Ag2InScO4 in P-3m1 by DFT-PBEsol → elastic stiffness c33 340.3 GPa, elastic stiffness c44 11.66 GPa, Voigt-Reuss-Hill Poisson ratio ν$_{VRH}$ 0.376
SrHfPdAs2 in I-4m2, No. 119 by DFT-PBEsol → elastic stiffness c33 81.48 GPa, elastic stiffness c44 12.78 GPa, Voigt-Reuss-Hill Poisson ratio ν$_{VRH}$ 0.362, longitudinal wave velocity of the polycrystalline aggregate 3.479 km/s, transverse elastic wave velocity in the polycrystal 1.619 km/s, θ$_D$ from elastic constants 193.6 K
ScHf$_2$B$_6$ in No. 191 by DFT-PBEsol → elastic stiffness c33 445.8 GPa, elastic stiffness c44 254.8 GPa, Voigt-Reuss-Hill Poisson ratio ν$_{VRH}$ 0.122, longitudinal wave velocity of the polycrystalline aggregate 8.008 km/s, transverse elastic wave velocity in the polycrystal 5.253 km/s, θ$_D$ from elastic constants 802.3 K
Sr$_2$Ni$_3$ in No. 164 by hybrid DFT (HSE06) → elastic stiffness c33 52.34 GPa, elastic stiffness c44 4.85 GPa, Voigt-Reuss-Hill Poisson ratio ν$_{VRH}$ 0.303
Ag$_2$B in No. 194 by DFT-PBEsol → elastic stiffness c33 191.8 GPa, elastic stiffness c44 58.70 GPa, Voigt-Reuss-Hill Poisson ratio ν$_{VRH}$ 0.364, longitudinal wave velocity of the polycrystalline aggregate 4.431 km/s, transverse elastic wave velocity in the polycrystal 2.050 km/s, θ$_D$ from elastic constants 287.4 K
Sr2PdCuAs2 in P-6m2 by DFT-PBEsol → elastic stiffness c33 90.65 GPa, elastic stiffness c44 33.18 GPa, orientationally averaged unscreened plasma frequency 3.553 eV, Drude plasma frequency for light polarized in the basal plane 4.350 eV, directionally averaged resistivity–mean free path product 29.07 10⁻¹⁶ Ω m², ρλ perpendicular to the c-axis 19.39 10⁻¹⁶ Ω m²
SrFeRhP2 in I-4m2 by optB88-vdW → elastic stiffness c33 105.0 GPa, elastic stiffness c44 30.48 GPa, Voigt-Reuss-Hill Poisson ratio ν$_{VRH}$ 0.282, longitudinal wave velocity of the polycrystalline aggregate 5.218 km/s, transverse elastic wave velocity in the polycrystal 2.875 km/s, θ$_D$ from elastic constants 365.9 K
YTi$_2$Al$_6$ in No. 191 by hybrid DFT (HSE06) → elastic stiffness c33 149.4 GPa, elastic stiffness c44 76.80 GPa, Voigt-Reuss-Hill Poisson ratio ν$_{VRH}$ 0.237, longitudinal wave velocity of the polycrystalline aggregate 7.150 km/s, transverse elastic wave velocity in the polycrystal 4.196 km/s, θ$_D$ from elastic constants 534.1 K
CaSiSeO$_6$ in No. 149 by HISS+SOC → elastic stiffness c33 183.2 GPa, elastic stiffness c44 58.94 GPa, Voigt-Reuss-Hill Poisson ratio ν$_{VRH}$ 0.260, longitudinal wave velocity of the polycrystalline aggregate 7.978 km/s, transverse elastic wave velocity in the polycrystal 4.543 km/s, θ$_D$ from elastic constants 680.8 K
LaAgIn$_5$ in No. 123 by HSEsol → elastic stiffness c33 106.1 GPa, elastic stiffness c44 18.90 GPa, Voigt-Reuss-Hill Poisson ratio ν$_{VRH}$ 0.315, longitudinal wave velocity of the polycrystalline aggregate 3.491 km/s, transverse elastic wave velocity in the polycrystal 1.815 km/s, θ$_D$ from elastic constants 206.9 K
RbAlGeBr$_6$ in No. 149 by DFT-PBEsol → elastic stiffness c33 13.85 GPa, elastic stiffness c44 5.61 GPa, Voigt-Reuss-Hill Poisson ratio ν$_{VRH}$ 0.340, longitudinal wave velocity of the polycrystalline aggregate 2.431 km/s, transverse elastic wave velocity in the polycrystal 1.196 km/s, θ$_D$ from elastic constants 122.9 K
GaAlBAs$_3$ in No. 156 by SOGGA11 → elastic stiffness c33 197.3 GPa, elastic stiffness c44 34.16 GPa, Voigt-Reuss-Hill Poisson ratio ν$_{VRH}$ 0.285, hardness (Vickers, empirical estimate) 6.580 GPa, longitudinal wave velocity of the polycrystalline aggregate 5.569 km/s, transverse elastic wave velocity in the polycrystal 3.054 km/s
Hf$_4$CoAl in No. 97 by DFT-PBEsol → elastic stiffness c33 164.9 GPa, elastic stiffness c44 36.89 GPa, Voigt-Reuss-Hill Poisson ratio ν$_{VRH}$ 0.388, longitudinal wave velocity of the polycrystalline aggregate 3.774 km/s, transverse elastic wave velocity in the polycrystal 1.613 km/s, θ$_D$ from elastic constants 205.8 K
AgCuZnPbSe$_4$ in No. 82 by DFT-PBEsol → elastic stiffness c33 69.76 GPa, elastic stiffness c44 23.53 GPa, Voigt-Reuss-Hill Poisson ratio ν$_{VRH}$ 0.372, longitudinal wave velocity of the polycrystalline aggregate 3.543 km/s, transverse elastic wave velocity in the polycrystal 1.599 km/s, θ$_D$ from elastic constants 184.1 K
Ca$_2$RhGaN in No. 123 by DFT-PBEsol → elastic stiffness c33 313.6 GPa, elastic stiffness c44 45.76 GPa, Voigt-Reuss-Hill Poisson ratio ν$_{VRH}$ 0.272, longitudinal wave velocity of the polycrystalline aggregate 5.401 km/s, transverse elastic wave velocity in the polycrystal 3.021 km/s, θ$_D$ from elastic constants 379.4 K
ScTiCu$_4$In$_2$ in No. 123 by DFT-PBEsol → elastic stiffness c33 164.9 GPa, elastic stiffness c44 88.41 GPa, Voigt-Reuss-Hill Poisson ratio ν$_{VRH}$ 0.302, longitudinal wave velocity of the polycrystalline aggregate 5.014 km/s, transverse elastic wave velocity in the polycrystal 2.671 km/s, θ$_D$ from elastic constants 358.9 K
CsZnScF$_6$ in No. 149 by DFT-PBEsol → elastic stiffness c33 34.83 GPa, elastic stiffness c44 10.73 GPa, Voigt-Reuss-Hill Poisson ratio ν$_{VRH}$ 0.331, longitudinal wave velocity of the polycrystalline aggregate 3.683 km/s, transverse elastic wave velocity in the polycrystal 1.850 km/s, θ$_D$ from elastic constants 233.6 K
SrCa$_2$LaRh in No. 123 by DFT-PBEsol → elastic stiffness c33 73.96 GPa, elastic stiffness c44 16.89 GPa, orientationally averaged unscreened plasma frequency 2.840 eV, Drude plasma frequency for light polarized in the basal plane 2.846 eV, c-axis unscreened plasma energy 2.828 eV, directionally averaged resistivity–mean free path product 22.15 10⁻¹⁶ Ω m²
SrBaNI in No. 164 by DFT-PBEsol → elastic stiffness c33 84.19 GPa, elastic stiffness c44 22.63 GPa, Voigt-Reuss-Hill Poisson ratio ν$_{VRH}$ 0.279, longitudinal wave velocity of the polycrystalline aggregate 3.694 km/s, transverse elastic wave velocity in the polycrystal 2.046 km/s, θ$_D$ from elastic constants 222.8 K
Ta$_4$ZnC$_2$P in No. 187 by DFT-PBEsol → elastic stiffness c33 326.2 GPa, elastic stiffness c44 159.0 GPa, Voigt-Reuss-Hill Poisson ratio ν$_{VRH}$ 0.237, longitudinal wave velocity of the polycrystalline aggregate 5.507 km/s, transverse elastic wave velocity in the polycrystal 3.231 km/s, θ$_D$ from elastic constants 446.2 K
B$_7$N$_4$P$_3$ in No. 119 by GFN1-xTB (tight binding) → elastic stiffness c33 492.0 GPa, elastic stiffness c44 232.7 GPa, Voigt-Reuss-Hill Poisson ratio ν$_{VRH}$ 0.184, hardness (Vickers, empirical estimate) 31.41 GPa, longitudinal wave velocity of the polycrystalline aggregate 12.92 km/s, transverse elastic wave velocity in the polycrystal 8.040 km/s
Mg$_3$Rh$_2$PtIn$_3$ in No. 189 by DFT-PBEsol → elastic stiffness c33 124.5 GPa, elastic stiffness c44 47.52 GPa, Voigt-Reuss-Hill Poisson ratio ν$_{VRH}$ 0.320, longitudinal wave velocity of the polycrystalline aggregate 4.358 km/s, transverse elastic wave velocity in the polycrystal 2.243 km/s, θ$_D$ from elastic constants 288.6 K
RuRh2Al3 in P4/mmm by hybrid DFT (HSE06) → elastic stiffness c33 411.1 GPa, elastic stiffness c44 119.6 GPa, Voigt-Reuss-Hill Poisson ratio ν$_{VRH}$ 0.256, longitudinal wave velocity of the polycrystalline aggregate 6.903 km/s, transverse elastic wave velocity in the polycrystal 3.956 km/s, θ$_D$ from elastic constants 555.2 K
Cd$_3$BeS$_3$Te in No. 160 by DFT-PBEsol → elastic stiffness c33 106.3 GPa, elastic stiffness c44 19.74 GPa, Voigt-Reuss-Hill Poisson ratio ν$_{VRH}$ 0.339, longitudinal wave velocity of the polycrystalline aggregate 4.229 km/s, transverse elastic wave velocity in the polycrystal 2.085 km/s, θ$_D$ from elastic constants 242.8 K
NbVW in No. 164 by HISS (remark: doubtful: it relaxed to a cell whose proportions differ from the given one's by over 8%) → elastic stiffness c33 281.3 GPa, elastic stiffness c44 78.15 GPa, maximum zone-centre phonon frequency ω$_{max}$ of the modelled cell 301.8 cm-1, energy relative to the composition-weighted average of V$_2$W and Nb$_2$W in their P-3m1 forms 33.66 meV atom⁻¹, Voigt-Reuss-Hill Poisson ratio ν$_{VRH}$ 0.361, longitudinal wave velocity of the polycrystalline aggregate 5.261 km/s
Pb$_2$NiF$_6$ in No. 147 by rVV10 → elastic stiffness c33 110.1 GPa, elastic stiffness c44 31.46 GPa, largest atomic spin magnetic moment 1.680 μB, Voigt-Reuss-Hill Poisson ratio ν$_{VRH}$ 0.337, longitudinal wave velocity of the polycrystalline aggregate 3.812 km/s, transverse elastic wave velocity in the polycrystal 1.888 km/s
NaScBi$_2$O$_6$ in No. 146 by DFT-PBEsol → elastic stiffness c33 126.9 GPa, elastic stiffness c44 48.80 GPa, Voigt-Reuss-Hill Poisson ratio ν$_{VRH}$ 0.303, longitudinal wave velocity of the polycrystalline aggregate 4.891 km/s, transverse elastic wave velocity in the polycrystal 2.598 km/s, θ$_D$ from elastic constants 358.6 K
IrPt$_2$Al$_2$ in No. 164 by vdW-DF-cx → elastic stiffness c33 291.2 GPa, elastic stiffness c44 65.91 GPa, Voigt-Reuss-Hill Poisson ratio ν$_{VRH}$ 0.324, longitudinal wave velocity of the polycrystalline aggregate 4.543 km/s, transverse elastic wave velocity in the polycrystal 2.317 km/s, θ$_D$ from elastic constants 311.0 K
BaHfV$_2$O$_8$ in No. 164 by DFT-PBEsol → elastic stiffness c33 99.39 GPa, elastic stiffness c44 25.35 GPa, Voigt-Reuss-Hill Poisson ratio ν$_{VRH}$ 0.323, longitudinal wave velocity of the polycrystalline aggregate 4.834 km/s, transverse elastic wave velocity in the polycrystal 2.474 km/s, θ$_D$ from elastic constants 325.4 K
CsCu$_2$BiCl$_6$ in No. 148 by DFT (LDA) → elastic stiffness c33 28.18 GPa, elastic stiffness c44 3.59 GPa, Voigt-Reuss-Hill Poisson ratio ν$_{VRH}$ 0.428, longitudinal wave velocity of the polycrystalline aggregate 2.649 km/s, transverse elastic wave velocity in the polycrystal 0.939 km/s, θ$_D$ from elastic constants 101.7 K
Ti$_2$N$_2$S in No. 139 by SG4 → elastic stiffness c33 217.2 GPa, elastic stiffness c44 17.33 GPa, Voigt-Reuss-Hill Poisson ratio ν$_{VRH}$ 0.384, longitudinal wave velocity of the polycrystalline aggregate 7.824 km/s, transverse elastic wave velocity in the polycrystal 3.393 km/s, θ$_D$ from elastic constants 449.2 K
Ti2N2O in I4/mmm by DFT-PBEsol → elastic stiffness c33 256.3 GPa, elastic stiffness c44 28.43 GPa, Voigt-Reuss-Hill Poisson ratio ν$_{VRH}$ 0.388